Computed values

Formula & Functional & Remark & Reaction enthalpy at 298 K [kJ/mol] \\
\hline
gas-phase reaction Pt(MeCp)(CH3)3 → Pt(CH3)2 + cyclo[C(CH3)CHCH(CH3)CHCH] & rev-vdW-DF2//PBE0-D3(BJ) & not checked against measurements & 130.0 \\